Computed values

IrTaSi (Pnma), Al_Si defect, 1-in-8 replacement / vdW-DF-C09 (remark: doubtful: it includes the strain energy of another functional's geometry) / substitution energy: 0.9 eV
Ga₃NiIr₄Y₂ (C222), Rh_Ir defect (site 1 of 3), 1-in-12 replacement / PET-OMat-S (machine-learned potential) / substitution energy: -0.3 eV
Sn₅Ga₃Ba₂ (C222), Pb_Sn defect (site 1 of 4), 1-in-15 replacement / optB88-vdW (remark: doubtful: it includes the strain energy of another functional's geometry) / substitution energy: 0.2 eV
Pt₃Si (Pnma), Sb_Si defect, 1-in-8 replacement / N12 (remark: doubtful: it includes the strain energy of another functional's geometry) / substitution energy: 2.0 eV
Pt₂HfSSe₅ (P3m1), P_Se defect (site 5 of 5), 1-in-20 replacement / r2SCAN+D3(BJ) / substitution energy: 1.9 eV
Hf₃Si₂ (P4/mbm), Sb_Si defect, 1-in-12 replacement / r2SCAN / substitution energy: 1.1 eV
Ga₂MgSiN₄ (I4̄2m), Cd_Ga defect, 1-in-10 replacement / LDA (remark: doubtful: it includes the strain energy of another functional's geometry) / substitution energy: 3.9 eV
ordered Ga₀.₂₅Al₀.₇₅N (Cc), As_N defect (site 4 of 4), 1-in-16 replacement / HSE06 (remark: doubtful: it includes the strain energy of another functional's geometry) / substitution energy: 5.2 eV
SnIn₂Au₂Sb (P4̄m2), Bi_Sb defect, 1-in-4 replacement / r2SCAN / substitution energy: 0.0 eV
InGa3N2As2 (R3m), Si substituting for N (next to 3 Ga and 1 In), 1 in 8 / HSE06 (remark: doubtful: it includes the strain energy of another functional's geometry) / substitution energy: 0.0 eV
Pd₅YCaSi₂ (P4/mmm), Sc_Y defect, 1-in-4 replacement / PBEsol / substitution energy: 0.7 eV
WUB₄ (Cmmm), Sr_U defect, 1-in-4 replacement / SevenNet-l3i5 (machine-learned potential) / substitution energy: 1.9 eV
Co₂Fe₇ (P3̄m1), Al_Fe defect (next to 4 Co and 4 Fe), 1-in-28 replacement / SevenNet-l3i5 (machine-learned potential) / substitution energy: -1.3 eV
Bi₃Sr₅O (Fmmm), Sb_Bi defect (9-fold site), 1-in-12 replacement / PET-OMAD-S (machine-learned potential) / substitution energy: -0.3 eV
Ti₅Se₄ (I4/m), Sn_Ti defect (7-fold site), 1-in-15 replacement / r2SCAN+D3(BJ)+SOC (remark: doubtful: it includes the strain energy of another functional's geometry) / substitution energy: 3.2 eV
Zr5C3N2 (C2/m), Mo substituting for Zr (site 3 of 3), 1 in 15 / r2SCAN / substitution energy: 3.0 eV
Ga2SeTe2 (Cc), Cl substituting for Se, 1 in 6 / PBEsol / substitution energy: 0.0 eV
ZnHgMgS₃ (C2), Sb_Hg defect, 1-in-5 replacement / PBEsol (remark: doubtful: it relaxed to a cell whose proportions differ from the given one's by over 8%) / substitution energy: 1.7 eV
AlInPd₄La₂ (P3̄m1), Sn_In defect, 1-in-4 replacement / AM05 (remark: doubtful: it includes the strain energy of another functional's geometry) / substitution energy: -0.2 eV
Y2BiO2 (I4/mmm), Hf substituting for Bi, 1 in 5 / PET-MAD-S 1.6 (machine-learned potential) / substitution energy: 2.8 eV
CaSr₂O₃ (Fddd), Sb_Ca defect, 1-in-4 replacement / r2SCAN (remark: doubtful: two programs disagree under PBEsol) / substitution energy: 6.7 eV
AlGa₇P₂As₆ (R3m), Ge_Ga defect (site 6 of 7), 1-in-21 replacement / SOGGA (remark: doubtful: it includes the strain energy of another functional's geometry) / substitution energy: 1.4 eV
SnSc₆Se₅ (C2/m), Al_Sc defect (site 1 of 2), 1-in-24 replacement / r2SCAN+rVV10 (remark: doubtful: it includes the strain energy of another functional's geometry) / substitution energy: 2.7 eV
HgTi₂Cl₄ (P1̄), S_Cl defect (site 2 of 2), 1-in-16 replacement / N12 (remark: doubtful: it includes the strain energy of another functional's geometry) / substitution energy: 0.9 eV
beta-Mg₂SiO₄, B_Si defect, 1-in-4 replacement / r2SCAN / substitution energy: 4.8 eV
fergusonite NbLaO₄, Gd_La defect, 1-in-4 replacement / PET-OMat-S (machine-learned potential) (remark: doubtful) / substitution energy: 0.3 eV
SnGaMg₅ (P4/mmm), Si_Ga defect, 1-in-8 replacement / HSE06 / substitution energy: 0.3 eV
Mo₂W₃Nb (P4/mmm), Mn_W defect (next to 8 W), 1-in-12 replacement / r2SCAN / substitution energy: 0.7 eV
FrAu3Se2 (P-3m1), I substituting for Se, 1 in 12 / HSE06 (remark: doubtful: it includes the strain energy of another functional's geometry) / substitution energy: 1.5 eV
CaLa3Pt8 (Cm), K substituting for La (next to 1 Ca, 3 La and 12 Pt), 1 in 9 / r2SCAN+SOC / substitution energy: 2.2 eV
Al₇GaP₇As (Cm), Ge_Al defect (site 1 of 7), 1-in-14 replacement / PET-MAD-S 1.6+D3(BJ) (machine-learned potential) / substitution energy: 1.4 eV
ε-TaN (P6̄2m), Ga_Ta defect (6-fold site), 1-in-18 replacement / PET-OMat-S (machine-learned potential) / substitution energy: 4.1 eV